[GGA-PBE] cubic lead zirconate (Pm-3m), 8 GPa: calculated direct band gap = 2.474 eV